formula & system & functional & remark & result \\
\hline
clean Si₀.₅Ge₀.₅(100)-p(2×2) surface with buckled dimers & recoil ejection of Si from the surface, kick along the outward normal to the Si atom, which has 3 Si-Ge and 1 Si-Si bonds to the surface and lies 1.55 Å below the highest atom, 1.22 nm² cell at 0 K & r2SCAN molecular dynamics & not checked against measurements; it probably has to squeeze past another atom; from the kinematics of one elastic head-on hit from behind, so not a sputtering threshold & He ion energy at which the maximum energy transfer equals the threshold recoil energy 21.6 eV; Ne ion energy at which the maximum energy transfer equals the threshold recoil energy 9.69 eV; Ar ion energy at which the maximum energy transfer equals the threshold recoil energy 9.73 eV; Kr ion energy at which the maximum energy transfer equals the threshold recoil energy 12.5 eV; Xe ion energy at which the maximum energy transfer equals the threshold recoil energy 16.2 eV; minimum electron kinetic energy needed to reach the recoil threshold 109 keV \\
Be₄(NO₃)₆O(cr) & molecular crystal, space group Pa-3, 8 formula units per primitive cell & rev-vdW-DF2 & - & density ρ 2.084 g cm⁻³; lattice constant 13.931 Å; lowest optic mode frequency at the Brillouin-zone centre 32 cm^-1 \\
Si₂Cl₆* → SiCl₂SiCl₃* + Cl* on Si-terminated C54-TiSi₂(111) with 13.2 F/nm² preadsorbed & 1.36 nm² cell & RPBE//rev-vdW-DF2 & the surface itself rearranges; the layer rearranges into a lower form than its reference; the layer has a lower arrangement that the search missed; counts from the reactant's rearranged layer; the top may be too high, as its layer is in a higher form than the reactant's; the search may have missed a lower arrangement of the layer; may include a further rebuilding of the surface; the layer is metastable; the barrier may be too low, as DFT didn't follow the whole path; the reactant is unbound in this method, so this means little & barrier height from the adsorbed reactant to the transition state 1.55 eV \\
surface reaction Ta(CH₃)₃Cl₂_ad → Ta(CH₃)₃Cl_ad + Cl_ad on Si-terminated TaSi₂(101̄2) in the presence of 13.8 coadsorbed H per nm² & 1.53 nm² cell & RPBE//rev-vdW-DF2 & the surface itself rearranges & energy of the activated complex relative to the reactant in the gas phase 1.63 eV \\
bare TiN(100) surface & surface Ti atom (bonded to 5 N, and to Si of the adsorbate; 0.1 Å below the adsorbate-free surface's top heavy atom) beside intact adsorbed SiI4, coverage 0.86 per nm² & r2SCAN ΔSCF on r2SCAN+rVV10 geometries & its lab check passed, but had no case like this; partly dissociated, with a bond stretched by over 18%; its calibration, in a metal, may not carry over; at best metastable, as a reacted form is lower & Ti 2p3/2 BE (vs. EF, one-point calibration to experiment) 454.65 eV \\
hydrogen-terminated germanium (100)-(2×1) with one hydrogen atom at each end of every dimer & band of the rock of CH3 bonded to N (mixed with the rock of CH3 bonded to C; rock of CH2 bonded to C and N; the higher in wavenumber of 2 such; one mode per cell) at the reacting site after the step Ge-H* + Hf(NEtMe)4 → Ge-NEtMe* + HfH(NEtMe)3, 1.3 nm² cell & PBEsol & not checked against measurements; the product may have lower forms; rough, from few k-points & total in-plane IR intensity per cell (both components added) 46 km/mol \\
Si(001) with an overlayer of SiO₂ & regular Si-Si bond with added 2 H (charge 0; 1.2 Å into the amorphous SiO2 from the interface; nearest its centre are Si at 1.2 Å, H at 1.3 Å and O at 1.5 Å) in a stack & PBEsol on HSE06 geometries & atoms' shifts narrowly missed their lab check; one small model of the interface & defect-induced Si 2p BE shift in the initial-state approximation (one atom, 1.2 Å from the defect center) -0.26 eV; defect-induced O 1s BE shift in the initial-state approximation (one atom, 1.5 Å from the defect center) -0.12 eV; defect-induced O 1s BE shift in the initial-state approximation (one atom, 1.6 Å from the defect center) -0.05 eV; defect-induced O 1s BE shift in the initial-state approximation (one atom, 2.0 Å from the defect center) -0.04 eV; defect-induced Si 2p BE shift in the initial-state approximation (one atom, 2.6 Å from the defect center) -0.22 eV; defect-induced Si 2p BE shift in the initial-state approximation (one atom, 2.8 Å from the defect center) -0.01 eV \\
amorphous gallium-zinc oxide (1:1 Ga:Zn) & Zn atom (bonded to 4 O; 3.32 Å from the defect) at interstitial H (charge -1; as H on metal; nearest metals Zn at 1.6 Å, Zn at 1.8 Å, Ga at 3.1 Å, Ga at 3.1 Å and Zn at 3.3 Å) & LAK on r2SCAN geometries & such values missed their lab check; a learned potential made the glass; usually not the lowest form at this charge & ⁶⁷Zn quadrupole coupling C_Q (eQV_zz/h) -21.7 MHz \\